Calculations on AgInGeS4 (space group I-4) with DFT-r2SCAN yield a volume of 24 Å³/atom.
Calculations on In2Ru2O7 (space group Fd-3m) with DFT-r2SCAN yield a volume of 11 Å³/atom.
With r²SCAN+rVV10, we obtain for TiWTe4 (space group Pmn21, No. 31) a volume of 26 Å³/atom.
With DFT-r2SCAN, we obtain for RbMgBO3 (space group C2/m, No. 12) a volume of 16 Å³/atom.
Calculations on Ba4ZrO6 (space group R-3c, No. 167) with DFT-r2SCAN yield a volume of 18 Å³/atom.
With DFT-r2SCAN, we obtain for RuSbAs (space group P21/c) a volume of 19 Å³/atom.
Calculations on Na3Au (space group Cmcm) with r²SCAN+rVV10 yield a volume of 27 Å³/atom.
Calculations on KSc4S6 (space group P2/m) (no spin) with DFT-r2SCAN yield a volume of 23 Å³/atom.